DFT (r2SCAN) predicts that cesium potassium actinium telluride (Cs₂KAc₃Te₆) (C2/m) has a mean electronic relative permittivity of 5.033 and a long-wavelength refractive index (mean over directions) of 2.244.
r2SCAN+D3(BJ)-ATM gives baddeleyite-type NOTa (+2% biaxial strain in the (001) plane, other dimensions held) a mean electronic relative permittivity of 7.866 and a long-wavelength refractive index (mean over directions) of 2.805.
DFT-PBEsol gives scandium indium gallium nitride (Sc₃In₃GaN₇) (R3m) (-0.5% biaxial strain in the (0001) plane) (remark: doubtful) a mean electronic relative permittivity of 10.19 and a long-wavelength refractive index (mean over directions) of 3.193.
DFT-PBEsol gives CdMg₃S₂Te₂ (Pm) (remark: doubtful) a mean electronic relative permittivity of 5.601 and a long-wavelength refractive index (mean over directions) of 2.367.
DFT (r2SCAN) gives rubidium palladium cadmium chloride (Rb₂PdCd₂Cl₈) (C2/m) a mean electronic relative permittivity of 3.218 and a long-wavelength refractive index (mean over directions) of 1.794.
DFT (LDA) predicts that Mg2C3 (Pnnm) (+6.75% shear strain between [001] and [010]) has a mean electronic relative permittivity of 5.643 and a long-wavelength refractive index (mean over directions) of 2.375.
DFT (r2SCAN) gives AlCdGaSSe₂Te (P1) a mean electronic relative permittivity of 6.149 and a long-wavelength refractive index (mean over directions) of 2.480.
DFT-PBEsol gives tin zirconium iodide (SnZrI₆) (R3̄) (remark: doubtful) a mean electronic relative permittivity of 9.135 and a long-wavelength refractive index (mean over directions) of 3.022.